Simulation summary

amorphous Zr0.6Nb0.4O2.2 on GaN by dielectric-dependent PBE0 (remark: a learned potential made the glass) -> theoretical gate dielectric bandgap 5.256 eV
a-Ho0.7Ta0.3O1.8 on gallium nitride by dielectric-dependent PBE0 (remark: a learned potential made the glass; 4f levels left out) -> theoretical gate dielectric bandgap 6.047 eV
amorphous Zr0.6Ta0.4O2.2 on GaN by dielectric-dependent PBE0 (remark: a learned potential made the glass) -> theoretical gate dielectric bandgap 5.487 eV
a-Si0.8Al0.2O0.76N0.76 on 4H-SiC by dielectric-dependent PBE0 (remark: a learned potential made the glass) -> theoretical gate dielectric bandgap 6.112 eV
a-AlO1.09N0.27 on tungsten diselenide monolayer by dielectric-dependent PBE0 (remark: a learned potential made the glass; this method failed its lab check) -> theoretical gate dielectric bandgap 5.926 eV
amorphous B0.8Ge0.2O1.37N0.15 on InGaAs2 by dielectric-dependent PBE0 (remark: a learned potential made the glass; this method failed its lab check) -> theoretical gate dielectric bandgap 8.237 eV
a-Ga0.7Sc0.3O1.5 on gallium nitride by dielectric-dependent PBE0 (remark: a learned potential made the glass) -> theoretical gate dielectric bandgap 5.140 eV
a-Sr0.8Zr0.2O0.87N0.22 on Si3Ge by dielectric-dependent PBE0 (remark: a learned potential made the glass; this method failed its lab check) -> theoretical gate dielectric bandgap 2.909 eV
a-Zn0.7Hf0.3O1.3 on 4H-SiC by dielectric-dependent PBE0 (remark: a learned potential made the glass) -> theoretical gate dielectric bandgap 4.273 eV
a-Al0.9Hf0.1O1.55 on molybdenum disulfide monolayer by dielectric-dependent PBE0 (remark: a learned potential made the glass; this method failed its lab check) -> theoretical gate dielectric bandgap 7.106 eV
a-Si0.8Ta0.2O1.8N0.2 on gallium nitride by dielectric-dependent PBE0 (remark: a learned potential made the glass) -> theoretical gate dielectric bandgap 7.415 eV
amorphous Ga0.9Zn0.1O1.45 on Si by dielectric-dependent PBE0 (remark: a learned potential made the glass; this method failed its lab check) -> theoretical gate dielectric bandgap 4.538 eV
amorphous Hf0.7B0.3O1.85 on monolayer MoS2 by dielectric-dependent PBE0 (remark: a learned potential made the glass; this method failed its lab check) -> theoretical gate dielectric bandgap 6.815 eV
amorphous Ta0.6Hf0.4O2.3 on Si by dielectric-dependent PBE0 (remark: a learned potential made the glass; this method failed its lab check) -> theoretical gate dielectric bandgap 5.633 eV
a-Al0.8Nb0.2O1.7 on silicon by dielectric-dependent PBE0 (remark: a learned potential made the glass; this method failed its lab check) -> theoretical gate dielectric bandgap 6.670 eV
amorphous Sc0.5Ti0.5O1.27N0.32 on monolayer WS2 by dielectric-dependent PBE0 (remark: a learned potential made the glass; this method failed its lab check) -> theoretical gate dielectric bandgap 4.006 eV
a-Ga0.5Y0.5O1.29N0.14 on gallium nitride by dielectric-dependent PBE0 (remark: a learned potential made the glass) -> theoretical gate dielectric bandgap 4.754 eV
a-Ca0.6Si0.4O1.4 on gallium nitride by dielectric-dependent PBE0 (remark: a learned potential made the glass) -> theoretical gate dielectric bandgap 6.775 eV
a-Ca2La2O5 on gallium nitride by dielectric-dependent PBE0 (remark: a learned potential made the glass) -> theoretical gate dielectric bandgap 5.056 eV
a-La0.7Sr0.3O1.35 on 4H-SiC by dielectric-dependent PBE0 (remark: a learned potential made the glass) -> theoretical gate dielectric bandgap 4.761 eV
a-Ge0.5Ta0.5O1.93N0.21 on gallium nitride by dielectric-dependent PBE0 (remark: a learned potential made the glass) -> theoretical gate dielectric bandgap 5.356 eV
a-B0.7Mg0.3O1.35 on gallium nitride by dielectric-dependent PBE0 (remark: a learned potential made the glass) -> theoretical gate dielectric bandgap 8.839 eV
a-Al0.8La0.2O1.5 on tungsten diselenide monolayer by dielectric-dependent PBE0 (remark: a learned potential made the glass; this method failed its lab check) -> theoretical gate dielectric bandgap 6.725 eV
a-Hf0.5Si0.5O1.45N0.36 on silicon by dielectric-dependent PBE0 (remark: a learned potential made the glass; this method failed its lab check) -> theoretical gate dielectric bandgap 5.799 eV
amorphous Si0.6Sr0.4O1.6 on 4H-SiC by dielectric-dependent PBE0 (remark: a learned potential made the glass) -> theoretical gate dielectric bandgap 7.716 eV
a-Nb0.8Si0.2O2.06N0.23 on gallium nitride by dielectric-dependent PBE0 (remark: a learned potential made the glass) -> theoretical gate dielectric bandgap 4.842 eV
amorphous Ge0.8Ti0.2O2 on Si by dielectric-dependent PBE0 (remark: a learned potential made the glass; this method failed its lab check) -> theoretical gate dielectric bandgap 6.720 eV
a-AlO0.6N0.6 on 4H-SiC by dielectric-dependent PBE0 (remark: a learned potential made the glass) -> theoretical gate dielectric bandgap 4.696 eV
a-Al0.6Zr0.4O1.7 on 4H-SiC by dielectric-dependent PBE0 (remark: a learned potential made the glass) -> theoretical gate dielectric bandgap 6.637 eV
a-Sc0.7B0.3O1.5 on 4H-SiC by dielectric-dependent PBE0 (remark: a learned potential made the glass) -> theoretical gate dielectric bandgap 6.705 eV
amorphous Sr0.6Ti0.4O1.4 on GaN by dielectric-dependent PBE0 (remark: a learned potential made the glass) -> theoretical gate dielectric bandgap 5.837 eV
amorphous Mg0.6Nb0.4O1.6 on GaN by dielectric-dependent PBE0 (remark: a learned potential made the glass) -> theoretical gate dielectric bandgap 5.961 eV